DFT results

Q: What does DFT-r2SCAN give for a (100)-oriented Ca2ZnN2 surface in I4/mmm (5.3 Å thin film)?
A: The surface energy per unit area is 1.55 J/m².

Q: What does DFT-PBEsol give for a (11-20)-oriented Ba3Au surface in R-3m (11.5 Å thin film)?
A: The surface energy per unit area is 0.45 J/m².

Q: What does DFT-r2SCAN give for a (110)-oriented Cs2KRhF6 surface in Fm-3m (12.7 Å thin film)?
A: The surface energy per unit area is 0.40 J/m².

Q: What does AM05 give for a (100)-oriented Zn2Sn2GeO8 surface in C2/m (10.4 Å thin film) (remark: doubtful: it includes the strain energy of another functional's geometry)?
A: The surface energy per unit area is 0.34 J/m².

Task: estimate the DFT-r2SCAN result for a (101)-oriented Nb3Si2 surface in P4/mbm (10.8 Å thin film).
Answer: surface energy per unit area 2.56 J/m²

Q: What does MACE-MPA-0 (machine-learned potential) give for the (010) surface of PtNiCu3 in Imm2 (3.5 Å film)?
A: The surface energy per unit area is 1.59 J/m².

Task: estimate the DFT-HSE06 result for the (0001) surface of Pd3In in P63/mmc (11.3 Å film) (remark: doubtful: it includes the strain energy of another functional's geometry).
Answer: surface energy per unit area 1.20 J/m²

Q: What does SG4 give for a (101)-oriented Rb2NiBr4Cl2 surface in I4/mmm (5.8 Å thin film) (remark: doubtful: it includes the strain energy of another functional's geometry)?
A: The surface energy per unit area is 0.06 J/m².

Task: estimate the PET-OMat-S (machine-learned potential) result for the (110) surface of PdCuZnAl in F-43m (8.4 Å film).
Answer: surface energy per unit area 1.09 J/m²

Task: estimate the rev-vdW-DF2 result for a (001)-oriented V4Rh surface in C2/m (10.5 Å thin film) (remark: doubtful: it includes the strain energy of another functional's geometry).
Answer: surface energy per unit area 3.10 J/m²

Task: estimate the DFT-r2SCAN result for a (110)-oriented La5NS4 surface in I4/mmm (8.6 Å thin film).
Answer: surface energy per unit area 0.53 J/m²

Task: estimate the DFT-HSE06 result for a (110)-oriented SrGeN2 surface in I-42d (6.0 Å thin film).
Answer: surface energy per unit area 1.09 J/m²